stibnite Sb2S3 (Pnma, #62), point defect Mo_{Sb}, Wyckoff position 4c, coordinated by 5 S at an average distance of 2.70 Å | r²SCAN+rVV10 (remark: the spin is unsure) | m_loc(Mo), q = +1, PAW-sphere projection: 1.68 μ_B | m_loc(Mo), q = 0, PAW-sphere projection: 2.36 μ_B | m_loc(Mo), q = -2, PAW-sphere projection: 2.31 μ_B